Relaxed structures from a DFT study of a free-standing (100) film of 12 cation layers cut from tetragonal (P42/nmc) Hf0.5Zr0.5O2; indexed on a 3.6 × 3.6 × 5.2 Å cell, Hf and Zr in alternate planes, bare

They can include metastable forms, forms that only their symmetry keeps from distorting, and reference structures, such as a clean host or a free molecule. Many lattices were held, and may come from another functional. Learned potentials proposed many of the starting structures, and made any amorphous part.

A film (12 Hf, 48 O and 12 Zr atoms), relaxed in r2SCAN+rVV10:
72
Lattice="5.1805 0 0 0 7.1601 0 0 0 34.2" pbc="T T F"
O 0.216 1.764 6.998
O 0.237 5.403 7.004
O 2.656 1.779 7.057
O 2.664 5.39 7.075
Hf 1.365 0.015 7.387
Zr 1.365 3.57 7.361
Hf 4.009 1.786 8.566
Zr 4.024 5.382 8.563
O 5.137 3.565 8.798
O 2.651 0.026 8.934
O 5.172 0.023 8.858
O 2.624 3.561 8.935
O 3.613 1.818 10.682
O 3.57 5.354 10.685
O 1.033 5.349 10.812
O 1.079 1.814 10.858
Hf 2.088 3.592 10.978
Zr 2.047 7.152 10.968
Zr 4.77 1.802 12.404
Hf 4.736 5.364 12.382
O 0.658 3.61 12.605
O 3.292 3.599 12.589
O 0.601 7.138 12.561
O 3.247 7.148 12.59
O 1.386 1.769 14.407
O 3.954 1.779 14.366
O 4.012 5.391 14.355
Hf 2.448 0.013 14.537
Zr 2.407 3.573 14.523
O 1.453 5.395 14.477
Hf 5.079 1.785 16.073
Zr 5.117 5.381 16.087
O 0.977 0.031 16.215
O 3.586 0.017 16.213
O 0.922 3.558 16.164
O 3.54 3.571 16.217
O 1.663 1.82 18.038
O 4.226 1.808 17.985
O 1.609 5.347 17.985
O 4.181 5.361 17.989
Hf 2.687 3.593 18.129
Zr 2.649 7.157 18.116
Zr 0.178 1.805 19.68
Hf 0.137 5.365 19.665
O 1.132 7.143 19.724
O 1.2 3.61 19.795
O 3.811 3.599 19.836
O 3.753 7.148 19.847
O 1.924 1.769 21.595
O 4.471 1.78 21.613
O 1.981 5.401 21.64
O 4.516 5.391 21.611
Hf 3.027 0.015 21.819
Zr 2.994 3.577 21.797
Hf 0.495 1.787 23.223
Zr 0.535 5.388 23.233
O 1.503 3.565 23.343
O 1.549 0.03 23.39
O 4.193 0.024 23.516
O 4.151 3.561 23.519
O 5.14 1.816 25.266
O 2.593 5.356 25.342
O 5.114 5.354 25.267
O 2.628 1.814 25.402
Hf 3.756 3.592 25.634
Zr 3.742 7.157 25.638
Zr 1.22 1.809 26.84
Hf 1.22 5.364 26.813
O 5.11 3.599 27.142
O 5.102 7.149 27.127
O 2.369 3.614 27.202
O 2.349 7.136 27.196
